Calculations on a free-standing 2.11 nm diameter [100] nanowire of CoAl (Pm-3m) (88 atoms per repeat, as Al44Co44, 300 K, current along the wire) with RPBE on rescaled PBEsol geometries (remark: not checked against measurements) yield a ballistic Landauer conductance at μ − E_F = -0.2 eV of 25.5 G₀, a ballistic Landauer conductance at μ − E_F = -0.1 eV of 24.7 G₀, a ballistic Landauer conductance at μ − E_F = +0.1 eV of 25.3 G₀ and a ballistic Landauer conductance at μ − E_F = +0.2 eV of 28.7 G₀. Calculations on an O atom (neighbours Ga at 1.86 Å (which has 4 O), Zn at 1.88 Å (4 O), In at 2.10 Å (6 O)) in amorphous oxide with a metal composition of In:Ga:Zn = 2:3:1 (quenched sample no. 8, free of defects, convolved with a 1 eV broadening function, energies calibrated on the observed peak of ZnO) with r²SCAN with half a core hole (remark: not checked against measurements; a learned potential made the glass) yield a σ_peak (O K-edge absorption, 1st of 2 peaks) of 1.21 Mb and an O K-edge absorption cross section at the 2nd of 2 peaks of 0.96 Mb. Calculations on substitutional V on the Ru site in amorphous Ru80P20 (site average) with r2SCAN meta-GGA (remark: a learned potential made the glass) yield a Bader charge of V of 1.19 e, a volume of the Bader basin of V of 9.3 Å³, a local magnetic moment of V of 0 μ_B and a shortest V–X distance (X = any atom) of 2.43 Å. With r²SCAN ΔSCF on r²SCAN+rVV10 geometries, we obtain for a surface Cu atom (bonded to O, and to Cl of the adsorbate; 0.6 Å below the adsorbate-free surface's top heavy atom) beside reacted Si2Cl6 (split into Cl4Si2 (on Cu and O) and 2 × Cl (on Cu)) on bare Cu2O(111) surface (adsorbate coverage of 0.81 per nm²) (remark: its lab check passed, but had no case like this; another termination may be more stable; the surface is metastable, as it has a lower form; other products may be lower; less sure for a transition metal in a compound) a binding energy offset of the copper 2p3/2 photoemission peak from the substrate's own peak of 0.01 eV, an initial-state term of ΔE_B(Cu 2p3/2) relative to the substrate line of -0.69 eV and a core-hole screening contribution to the Cu 2p3/2 BE shift relative to the substrate signal of 0.70 eV. With PBEsol on r²SCAN+rVV10 geometries, we obtain for a Pca2_1 Hf0.5Zr0.5O2(001) ferroelectric capacitor with RuAl(110) top and bottom electrodes in short circuit (8 cation planes thick, ordered alloy, CsCl-type RuAl strained to fit the film, abrupt single-domain model, polarization counted from cubic fluorite, with 1/2 O removed and 1/2 N added for each outermost cation at its top interface) (remark: not checked against measurements) a Φ_Bn(P↑) − Φ_Bn(P↓), averaged over both interfaces of -0.01 eV and an energy of the up-polarized state relative to the down-polarized state of -0.03 J/m^2. Calculations on the aqueous cleavage of the Al-As bond of Al(OH)2(H2O)-AsH2 (a cluster model of AlAs) by H3PO4 (3 further explicit waters, etchant at 1 mol/L, a path on which the metal first binds the new group) with ωB97M-V/SMD//B3LYP-D4 (remark: this method missed its lab check; includes the metal's uptake of water; the metal may hold too few waters) yield an INT3 ΔE_el vs. isolated reactants (bond intact, new non-water group bound to the metal) of -140.3 kJ/mol, an E_el(TS4, Al–As cleavage) − E_el(separated reactants) of -135.2 kJ/mol and a ΔE_el(separated reactants → product complex) of -184.6 kJ/mol. With LC-ωPBE-D3(BJ)/SMD//B3LYP-D4, we obtain for the Ga–O bond-breaking reaction between the Ga silicate model cluster [Ga(OH)3-OSi(OH)3]⁻ and HF2⁻ in aqueous medium (pathway with the entering group first bound to the metal, at 1 M etchant with 3 more explicit waters) (remark: this method missed its lab check; continuum solvation is poor at so high a charge; includes the metal's uptake of water; the metal may hold too few waters; forms with a further bridge, which can be much lower, were left out) a ΔG(separated reactants → Ga-O cleavage TS3) at 25 °C of 36.5 kJ/mol. Calculations on an O atom (bonded to 1 Ga and 3 Zn; to 1 Ga and 2 Zn without the defect; 3.11 Å from the defect) at an O vacancy holding one H (charge +1; as H on metal; the missing O was bonded to 1 In and 2 Zn; nearest metals Zn at 1.7 Å, Zn at 1.7 Å, Zn at 2.8 Å, In at 3.0 Å and In at 3.3 Å) in amorphous In-Ga-Zn oxide (In:Ga:Zn = 1:1:4) with r2SCAN meta-GGA (remark: not checked against measurements; a learned potential made the glass; includes a lasting rearrangement of the glass; without the cell's charged background, about 0.2 eV higher per unit of positive charge; with the core hole its sign may differ) yield an initial-state contribution to the O 1s binding energy shift from the average over O atoms in the defect-free film of -0.33 eV and an O 1s binding energy shift in the initial-state approximation, relative to the same atom without the defect of 0.16 eV. Calculations on Sb on Zn's site in MgZn3Se4 (P-43m) (an ordered alloy, in the growth that favours it most, with chemical potentials relative to the elements of 0 eV for Sb and -1.21 eV for Zn) with r²SCAN with HSE06 band edges (remark: an unsure finite-size correction; not checked against measurements) yield a formation energy E_f of the defect with charge +3 for a Fermi level at the top of the valence band of -0.20 eV. Calculations on bulk InSb (F-43m) in which 3.12% of the indium sites are occupied by cadmium (impurity density 4.5×10²⁰ cm⁻³) (neutral dopants in a periodic supercell, lattice constants fixed at the undoped r2SCAN+rVV10 values, without SOC) with r2SCAN meta-GGA (remark: not checked against measurements) yield an E_V − E_F of 0.195 eV and a depth of E_F below the CB edge of 0.306 eV. Calculations on Si on In's site next to interstitial O in bixbyite In2O3 (Ia-3) (charge +1, C1 symmetry, local vibrational mode: the 2nd highest of 5 found about its light atoms, mainly a stretch of O-Si) with HSE06 at r²SCAN's lattice (remark: its lab check passed, but had no case like this) yield an ω_harm of 807 cm-1. With DD-r²SCAN + one-dimensional multiphonon theory with HSE06 coupling, we obtain for S on O's site in β-Ga2O3 (C2/m) (on the O site with 3 Ga neighbours at a mean 1.91 Å, net spin 1 μB at charge +3 and 0 μB at charge +2) (remark: one charge is never the lowest (negative U); the host also self-traps holes; the repulsion is overstated; such values missed their lab check badly, and real capture can be far faster) a σ_p (direct multiphonon, 300 K, q = +2) of 4.9e-24 cm². Calculations on the reaction Co(iPr-amd)2(g) → Co(s) + 2 CH3CN(g) + 5 C2H4(g) + 2 HCN(g) + 3 H2(g) (iPr-amd: N,N'-diisopropylacetamidinate) with rev-vdW-DF2 (remark: this method missed its lab check, putting depositions too far uphill) yield an electronic reaction energy ΔE_r of 9.74 eV, a Gibbs free energy of reaction at 200 °C and 1 bar partial pressure of each gas of 0.14 eV, a Gibbs free energy of reaction at 300 °C and 1 bar partial pressure of each gas of -1.56 eV and a Gibbs free energy of reaction at 400 °C and 1 bar partial pressure of each gas of -3.26 eV. Calculations on the etch step (*N)2(*NH)SiBr + HF(g) → (*N)2(*NH)SiF + HBr(g) (HF replacing Br) on β-Si3N4(0001) with 6.0 × 10¹⁴ NH2/cm² and 6.0 × 10¹⁴ NH/cm² (1.50 nm² slab model) with HSE06-D3(BJ)//r²SCAN+rVV10 with a ωB97M-V cluster correction (remark: not checked against measurements) yield a ΔE_ads prior to reaction (< 0 when bound) of -0.77 eV. Calculations on oxygen interstitial near the heterointerface of an amorphous Al2O3 film on amorphous In3GaZn2O8 (defect 2.8 Å deep in amorphous In3GaZn2O8 from interface 1, attached to 1 In, 1 O and 1 Zn when its charge is +2, to 1 Al, 2 In and 1 Zn when it is -2) with HSE06 hybrid DFT (remark: one site in one model) yield an integrated spin density in charge state 0 of 0.00 μ_B, a distance from the O atom to its nearest bonded neighbour, O, charge state 0 of 1.448 Å and a q_IAO(O), charge state 0 of -0.56 e. With DFT (PBEsol), we obtain for Mg,Nb-codoped polar orthorhombic HfO2 (Pca2₁) with 6.25% Mg and 12.5% Nb on the cation sites (no applied stress, one quasirandom Hf26Nb4Mg2O64 supercell, single-domain homogeneous reversal by way of the T phase (P4_2/nmc)) (remark: not checked against measurements; the tetragonal structure is distorted) a polarisation switching barrier of 60.0 meV per formula unit, an energy of the polarization-reversed state with respect to the starting state, for a fixed dopant arrangement of -7.9 meV per formula unit and a c-axis spontaneous polarization, half the polarization change on switching of 53.7 μC cm⁻². With HSE06 hybrid DFT, we obtain for a fluorine-on-oxygen substitution neighboring an interstitial hydrogen atom (F(O)–H(i)) in theta-aluminum(III) oxide (charge -1, spin 1/2, on the O site with 3 Al at a mean 1.83 Å, about C1 symmetry, nucleus: Al with 3 O at 1.76 to 1.80 Å and 1 F at 1.93 Å, with the most spin) (remark: this charge is never the stable one) an e²qQ/h of ²⁷Al of 11.9 MHz, a nuclear quadrupole coupling asymmetry η of 0.36, a local spin population from Voronoi analysis of 0.332 electrons, a l = 0 projected spin population in the atom's PAW sphere of 0.071 electrons, an integrated p spin density inside the atomic PAW sphere of 0.067 electrons and a N_d↑ − N_d↓ in the atom's PAW sphere of 0.018 electrons. With HSE06 on r²SCAN+rVV10 geometries, we obtain for a free-standing (100) slab of antipolar orthorhombic (Pbca) Hf0.5Zr0.5O2 with 6 cation layers (10.0 x 5.2 x 5.1 Å reference cell for hkl, interleaved Hf and Zr planes, top and bottom surfaces each with 1 NH3 adsorbed per 27 Å² cell) (remark: not checked against measurements; sensitive to the arrangement of H; the k-mesh can miss a band edge) an E_vac − E_VBM averaged over both surfaces of 6.13 eV, an EA (average of both surfaces) of 0.79 eV and a computed band-gap energy (counting any surface states) of 5.35 eV. With ωB97X-D3(BJ), we obtain for the reactant complex of the gas-phase ligand exchange NiHCl + SiH4 → NiH2 + SiH3Cl (triplet) a silicon–chlorine distance for the bond that the reaction forms of 4.09 Å and a Mayer bond order for the silicon–chlorine bond established in the course of the reaction of 0.00. Calculations on one H2O molecule in ZrSiO4 glass with transition-state theory on rev-vdW-DF2 on r²SCAN+rVV10 geometries (remark: not checked against measurements; a learned potential made the glass; for the intact gas, which may also react with the glass; uncertain by an order of magnitude or more; a real film may be far more permeable; in some cells one of the path's saddles is unconfirmed, so the barrier may be too low, or a lower path may be missing) yield a common logarithm of the infinite-dilution permeability in mol m⁻¹ s⁻¹ Pa⁻¹ at T = 200 °C (median of 5 supercells) of -23.1, a common logarithm of the infinite-dilution permeability in mol m⁻¹ s⁻¹ Pa⁻¹ at T = 400 °C (median of 5 supercells) of -20.9 and a common logarithm of the infinite-dilution permeability in mol m⁻¹ s⁻¹ Pa⁻¹ at T = 900 °C (median of 5 supercells) of -18.6. With PBEsol ΔSCF on r²SCAN+rVV10 geometries, we obtain for a surface Cu atom (bonded to H and 9 Cu, and to O of the adsorbate; 0.2 Å above the adsorbate-free surface's top heavy atom) beside the adsorbed product of the step OH* → O* + H* (earlier: OH is adsorbed alone) on uncovered (111) face of copper (adsorbate coverage of 1.14 per nm²) (remark: the product may have lower forms) a Cu 2p3/2 binding energy (referenced to the Fermi level, calibrated to one measured line) of 932.53 eV and a binding energy offset of the copper 2p3/2 photoemission peak from the substrate's own peak of -0.28 eV. Calculations on an O atom (bonded to 3 In and 1 Zn at 2.08 to 2.27 Å) in amorphous In-Ga-Zn oxide (In:Ga:Zn = 4:1:1) (defect-free, quenched sample 5) with LAK on r²SCAN geometries (remark: such values missed their lab check; a learned potential made the glass) yield an oxygen-17 quadrupolar coupling C_Q of -2.14 MHz. Calculations on an O atom (bonded to 1 In, 1 Ga and 2 Zn; 3.51 Å from the defect) at interstitial H (charge +1; as a hydroxyl; nearest metals Zn at 2.6 Å, In at 2.6 Å, Ga at 2.6 Å, In at 2.7 Å and Zn at 2.8 Å) in InGaZnO4 in the amorphous phase with LAK on r²SCAN geometries (remark: such values missed their lab check; a learned potential made the glass; includes a lasting rearrangement of the glass) yield an oxygen-17 quadrupolar coupling C_Q of 3.01 MHz. Calculations on the reaction Si-O + CH3OH → Si-OCH3 + H-O of one molecule with one Si-O bond in amorphous HfSiO4 (at one 1.63 Å bond picked as typical, with the attacked Si bonded to 4 O, and the leaving O to 1 Si and 1 Hf at an angle of 137° to the bond) with PBE0-D3(BJ) on r²SCAN+rVV10 geometries (remark: barely checked against measurements; a learned potential made the glass; other bonds change too; probably about 0.2 eV too low, to judge by coupled cluster on molecules; the search is unsure in glasses with a metal; the highest of 2 saddles; the attacked bond doesn't fully break; a higher saddle may lie on the way) yield a ΔE‡ (relative to the separated gas molecule and glass) of 2.02 eV.